At the r2SCAN level, the (11-20) surface of In3GaAlSb5 (R3m) (4.5 Å film) shows a calculated band gap of 1.4 eV.

At the PBEsol level, the (110) surface of CsCl-type RuSi (Pm-3m) (8.2 Å film) shows a mean nearest-neighbour (NN) spacing of 2.469 Å, an extent of the slab's atomic coordinates along the surface normal of 6.225 Å and a minimum distance between any two atoms of 2.421 Å.

At the PBEsol level, rock salt YSb(001) surface (Fm-3m) (18.4 Å film) shows a mean nearest-neighbour (NN) spacing of 3.029 Å, an extent of the slab's atomic coordinates along the surface normal of 15.54 Å and a minimum distance between any two atoms of 2.970 Å.

At the PBE level, Ta4RuNi (I422) shows a density of states within about 0.2 eV of the Fermi energy of 0.794 states/eV per atom.

At the GFN1-xTB (tight binding) level, TaW3Se8 (Pmm2) shows a density of states within about 0.4 eV of the Fermi energy of 0.288 states/eV per atom, a G_Hill of 36.10 GPa and a Hill Young's modulus EH of 89.21 GPa.

According to PBEsol, wurtzite SnC(11-20) surface (7.1 Å film, hydrogen-capped) has an ionization potential of 4.8 eV.

At the HSE06+D3(BJ) level, a neutral cesium-site vacancy in Cs2SiF6 (Fm-3m) (36-atom cell) shows a calculated largest Eg near the Fermi energy of 9.258 eV, a calculated electronic gap between occupied and empty levels of 0.000 eV, a M_tot per cell of 1 Bohr magnetons and a highest spin magnetic moment among all atomic sites of 0.050 Bohr magnetons.

According to PBE, the (001) surface of Mn2CoO3 (Immm) (8.9 Å film) has a work function Φ of 3.4 eV.

At the PBEsol level, AlInGa2O6 (R3) shows a volume of 10 Å³/atom.

At the PBEsol level, the (11-20) surface of FeCoPt (P3m1) (4.0 Å film) shows a surface energy of 2.4 J m-2.

According to PBE, Mo3TlTe3(0001) surface (P63/m) (9.2 Å film) has a mean nearest-neighbour (NN) spacing of 2.794 Å, an extent of the slab's atomic coordinates along the surface normal of 7.145 Å and a minimum distance between any two atoms of 2.434 Å.

At the PBE+D3(BJ) level, ordered Hf0.5Ti0.5Te5 (Amm2) shows a density of states within about 0.4 eV of the Fermi energy of 0.218 states/eV per atom.